Simulation summary

compound, case, theory, remark, electron affinity (EA) [eV]
Sn2SSe, sheet, DFT-PBEsol, -, 3.51
GePH6F, sheet, TPSS, doubtful, 2.77
Cu2ReBr6, sheet, DFT-PBEsol, -, 4.88
chromium(III) phosphate (CrPO4), 2D sheet, hybrid DFT (HSE06), -, 4.96